Computed values

Fm-3m Co(100) on F-43m ZnS(100) / r2SCAN+rVV10 / closest atomic contact across the interface: 2.23 Å / dipole-induced potential shift at the interface: -2.12 eV
Pm-3n Nb3Pt(111) on P63mc ZnS(0001)A [4H polytype] / r2SCAN+rVV10 (remark: this method failed a lab check: work of separation) / work of separation per unit area: 2.66 J/m^2
largely disordered Zn3Mo on a-HfO2, with 7 interfacial O atoms per nm² / r2SCAN (remark: a learned potential made the glass; this method failed its lab check) / effective metal work function: 4.766 eV
P63/mmc Er(10-10) on C2/m CoGe(001) / r2SCAN+rVV10 / work of separation per unit area: 4.06 J/m^2 / closest atomic contact across the interface: 2.51 Å / contact potential difference: -0.48 eV
hexagonal TiB2(0001)/orthorhombic BaB2Se6(001) junction / r2SCAN+rVV10 (remark: this method failed a lab check: work of separation) / work of separation per unit area: 3.21 J/m^2
ML MoSe2 supported on 1T-TaSe2 / r2SCAN+rVV10 / Wad (unrelaxed): 0.293 J/m^2 / sheet-to-surface distance: 3.449 Å / work function Φ of the contact: 4.826 eV
Si(111) contacted by ScSi, with interfacial P / r2SCAN with HSE06 band edges (remark: this method failed its lab check) / n-SBH: 0.38 eV / p-SBH: 0.74 eV
Fm-3m YP(100) on P63/mmc CrSb(10-10) / r2SCAN+rVV10 / work of separation per unit area: 1.00 J/m^2 / closest atomic contact across the interface: 2.51 Å / contact potential difference: -0.90 eV